Simulation summary

TlAg2F6 [P21/c] / HSE06 / calculated band-gap energy 0.00 eV
K2Na3OsO6 [C2/m] / HSE06 / calculated band-gap energy 1.46 eV
KTeOF3 [P42/n] / r²SCAN / average Bader charge of K 0.91 e / average Bader charge of Te 2.60 e / average Bader charge of O -1.21 e / average Bader charge of F -0.77 e
Y2CoNiB2N2 [P-4m2] / r²SCAN / V/N 11.2 Å3/atom
AuCu3-type UIn3 / r²SCAN / ħω_p 4.86 eV / rms Fermi velocity ⟨v_F²⟩^(1/2) 7.33 ×10⁵ m/s / bulk resistivity × electron mean free path 16.5 ×10⁻¹⁶ Ω m²
Ti2MnFe [P4/mmm] / r²SCAN / ε′(633 nm) 9.9 / imaginary part of the relative permittivity at 633 nm 23
Sc2ZrAg [Imm2] / r²SCAN / bulk resistivity times mean free path along the axis where the product is largest 42.5 ×10⁻¹⁶ Ω m²
SrAgSbTe3 [P21/m] / r2SCAN+rVV10 / average Bader charge of Ag 0.04 e / average Bader charge of Sr 1.48 e / average Bader charge of Sb 0.73 e / average Bader charge of Te -0.75 e
Co7Ir [Fm-3m] / r2SCAN + SOC / spin magnetization 1.81 T
K2USi6O15 [C2/c] / r2SCAN+U / m(U) 1.67 Bohr magnetons
Hf2MoCo [P4/mmm] / r²SCAN / magnetic moment per atom 0.00 μ_B/atom
wadeite (K2ZrSi3O9) / HSE06 / calculated smallest direct gap 6.85 eV / calculated band-gap energy (incl. SOC) 6.68 eV
FeRu4Ir3 [Pmn21] / r²SCAN / absolute value of the spin moment μS at the Fe site (SOC included) 3.09 Bohr magnetons
vanadium antimonide [Pnma] / r²SCAN / G 55.9 GPa / tensile modulus 136 GPa / Poisson's ratio ν 0.22 / density 6.95 g/cm3 / bulk modulus B 79.1 GPa / universal anisotropy 1.3
La4Rh2Ag [Cc] / r²SCAN / calculated band-gap energy 0.00 eV
YMg2Rh3 [P-3m1] / r²SCAN / K0 121 GPa